First-principles data

Within DFT (PBEsol), a (001)-oriented surface of VPtNi intermetallic (C2/c, #15) (8.5 Å thick) is found to have a density of states within about 0.2 eV of the Fermi level of 1.117 states/eV per atom.
The (100) surface of HfVB2 (Pmn21) (9.2 Å film) was studied in r²SCAN+SOC, where its density of states within about 0.2 eV of the Fermi level equals 0.519 states/eV per atom.
A (100)-oriented surface of strontium silicide (SrSi) (Cmcm, #63) (4.7 Å thick) was studied in PBE+D4, where its density of states within about 0.2 eV of the Fermi level equals 1.248 states/eV per atom.
Within DFT (PBEsol), a thin (100)-oriented layer of ordered Zr$_{0.5}$Ti$_{0.5}$Si (thickness ≈ 10 Å, indices referred to the ordered cell) is found to have a density of states within about 0.2 eV of the Fermi level of 0.579 states/eV per atom.
Within DFT (PBEsol), a (101)-oriented surface of Mo$_{2}$Co intermetallic (I4/mcm, #140) (7.4 Å thick) is found to have a density of states within about 0.2 eV of the Fermi level of 1.244 states/eV per atom.
Within DFT (PBEsol), a (010)-oriented surface of Ag$_{2}$CuSn intermetallic (P2$_{1}$/m, #11) (6.9 Å thick) (remark: doubtful) is found to have a density of states within about 0.2 eV of the Fermi level of 0.331 states/eV per atom.
Within DFT (PBE), a (110)-oriented surface of Ru$_{2}$IrAg intermetallic (Pmmm, #47) (6.7 Å thick) is found to have a density of states within about 0.2 eV of the Fermi level of 1.453 states/eV per atom.
A (001) film of MgPt2Al (about 10 Å thick (on the ordered crystal's own axes), with Cd for the outermost Mg) was studied in WC (remark: doubtful), where its density of states within about 0.2 eV of the Fermi level equals 0.406 states/eV per atom.
Within r2SCAN meta-GGA, Hf$_{2}$CN (11$\bar{2}$0) (R$\bar{3}$m, #166) (8.0 Å thick) is found to have a density of states within about 0.2 eV of the Fermi level of 0.253 states/eV per atom.
A thin (10$\bar{1}$0)-oriented layer of AuZnGa intermetallic (thickness ≈ 12 Å, indices referred to the ordered cell, Hg substituted for the outermost Au) was studied in DFT (PBEsol), where its density of states within about 0.2 eV of the Fermi level equals 0.354 states/eV per atom.
B2 W$_{0.5}$Mo$_{0.5}$ (110) (Pm$\bar{3}$m, #221) (8.9 Å thick) was studied in DFT (PBEsol) (remark: doubtful: the k-mesh, or the interpolation on it, may be too coarse), where its density of states within about 0.2 eV of the Fermi level equals 0.861 states/eV per atom.
A (100)-oriented surface of hafnium zirconium nitride (Hf$_{5}$ZrN$_{6}$) (C2/m, #12) (13.5 Å thick) was studied in DFT (PBEsol) (remark: doubtful), where its density of states within about 0.2 eV of the Fermi level equals 0.310 states/eV per atom.
A (010)-oriented surface of hafnium titanium nitride (HfTi$_{2}$N$_{3}$) (C2/c, #15) (13.8 Å thick) was studied in DFT (PBE), where its density of states within about 0.2 eV of the Fermi level equals 0.432 states/eV per atom.
Within r²SCAN+D3(BJ), ThAg2 (P6/mmm) (remark: doubtful) is found to have a density of states within about 0.2 eV of the Fermi level of 0.476 states/eV per atom.
Within DFT-LDA, HgSbTe$_{2}$ (P$\bar{6}$m2, #187) (remark: doubtful) is found to have a density of states within about 0.2 eV of the Fermi level of 0.644 states/eV per atom and a mean Fermi velocity of 4.988 10⁵ m/s.
Within PBEsol+SOC, a (10$\bar{1}$0)-oriented surface of rhenium carbide (Re$_{2}$C) (P6$_{3}$/mmc, #194) (5.0 Å thick) is found to have a density of states within about 0.2 eV of the Fermi level of 0.666 states/eV per atom.
The (11-20) surface of ZrTaC2 (R-3m) (9.6 Å film) was studied in DFT-LDA, where its density of states within about 0.2 eV of the Fermi level equals 0.380 states/eV per atom.
Within DFT-LDA, the (100) surface of TiNbO4 (Cmmm) (13.1 Å film) is found to have a density of states within about 0.2 eV of the Fermi level of 0.501 states/eV per atom.
Within r2SCAN meta-GGA, a (100)-oriented surface of calcium copper silicide (CaCu$_{2}$Si$_{2}$) (I4/mmm, #139) (4.1 Å thick) is found to have a density of states within about 0.2 eV of the Fermi level of 0.540 states/eV per atom.
fcc In was studied in DFT (PBE), where its density of states within about 0.2 eV of the Fermi level equals 0.459 states/eV per atom and its mean Fermi velocity equals 14.15 10⁵ m/s.
A thin (111)-oriented layer of Ir (ca. 11 Å thick) was studied in RPBE, where its density of states within about 0.2 eV of the Fermi level equals 1.171 states/eV per atom.
A (111)-oriented surface of AuSn$_{2}$ intermetallic (Fm$\bar{3}$m, #225) (11.6 Å thick) was studied in revPBE, where its density of states within about 0.2 eV of the Fermi level equals 0.406 states/eV per atom.
Within DFT (PBE), a thin (111)-oriented layer of NbCd$_{3}$ intermetallic (thickness of about 12 Å, with substitution of the outermost Cd by Zn) is found to have a density of states within about 0.2 eV of the Fermi level of 0.821 states/eV per atom.
Within DFT (PBE), AlB2-type Ga$_{2}$Ca (11$\bar{2}$0) (4.3 Å thick) is found to have a density of states within about 0.2 eV of the Fermi level of 0.793 states/eV per atom.
Within DFT-LDA, NiAs-type CuSn is found to have a density of states within about 0.2 eV of the Fermi level of 0.301 states/eV per atom and a mean Fermi velocity of 11.70 10⁵ m/s.
The (110) surface of BeFeNiSi (F-43m) (7.6 Å film) was studied in DFT (PBEsol) (remark: doubtful), where its density of states within about 0.2 eV of the Fermi level equals 0.693 states/eV per atom.
A (11$\bar{2}$0)-oriented surface of lanthanum gold tin arsenide (La$_{2}$Au$_{2}$SnAs) (P$\bar{6}$m2, #187) (7.0 Å thick) was studied in DFT (PBE), where its density of states within about 0.2 eV of the Fermi level equals 0.439 states/eV per atom.
The (10-10) surface of ZrN (P63/mmc) (8.2 Å film) was studied in WC (remark: doubtful), where its density of states within about 0.2 eV of the Fermi level equals 0.355 states/eV per atom.
Within PBEsol+D3(BJ), Cu$_{3}$Al intermetallic (Pmmn, #59) is found to have a density of states within about 0.2 eV of the Fermi level of 0.329 states/eV per atom.
tantalum molybdenum selenide (TaMoSe$_{4}$) (Cm, #8) was studied in optB88-vdW, where its density of states within about 0.2 eV of the Fermi level equals 0.553 states/eV per atom.
Within r²SCAN+rVV10, a (001)-oriented surface of lithium titanium oxide (LiTiO$_{2}$) (I4$_{1}$/amd, #141) (6.3 Å thick) is found to have a density of states within about 0.2 eV of the Fermi level of 0.253 states/eV per atom.
Within PBEsol+SOC, hcp Lu (0001) (16.1 Å thick) is found to have a density of states within about 0.2 eV of the Fermi level of 1.978 states/eV per atom.